DD-r²SCANH+SOC gives BaS2O6 (space group R3, no. 146) a computed E_gap of 9.43 eV.
WC gives Y2PdAg (space group Fm-3m) a mean atomic volume of 21.8 Å³/atom.
r2SCAN gives Pd2AuCu2 (space group C2/m) a mean interatomic distance between palladium and its 12 nearest neighbouring atoms of 2.720 angstrom.
SCAN+rVV10 predicts that rhombohedral double perovskite Ba2BiSbO6 has a ΔE_f of -2.32 eV atom⁻¹.
HSE06 predicts that Sr6SnGeO2 (space group Fm-3m, no. 225) (remark: doubtful: the gap is so narrow that the bands may be inverted) has an average electron effective mass of 0.04 mₑ.
AM05 gives TiAgAl2 (space group P4mm, no. 99) a mean density of states in a window of roughly ±0.2 eV centred on E_F of 0.551 states/eV per atom and a mean Fermi speed of 3.843 10⁵ m/s.
MACE-MPA-0 (machine-learned potential) gives NaAlPH (space group P63mc) (at 2.5 GPa) a mean atomic volume of 16.1 Å³/atom.
r2SCAN predicts that stannite Cu2HgGeS4 has a minimum optical phonon frequency ω_min at the Γ point (imaginary modes negative) of 44.47 cm⁻¹.
r2SCAN gives Cs2NaRhI4Br2 (space group C2/m, no. 12) a minimum optical phonon frequency ω_min at the Γ point (imaginary modes negative) of 23.00 cm⁻¹, a mean high-frequency relative permittivity of 3.682 and a zero-frequency electronic refractive index (directional average) of 1.919.
MACE-MPA-0 (machine-learned potential) predicts that Mg2Ge (magnesium germanide) (space group P4/nmm, no. 129) has a mean atomic volume of 20.5 Å³/atom.
HSE06 gives LuAlO3 (LuAP) (space group Imma, no. 74) a computed E_gap of 6.27 eV.
LC-ωPBE gives rock-salt lead selenide (space group Fm-3m, no. 225) ([110]–[001] shear strain: +6.75%) a computed lowest direct band-gap energy E_dir of 4.183 eV. When unstrained PbSe (rocksalt, Fm-3m) is measured, the smallest direct gap is 0.29 eV (300 K, direct).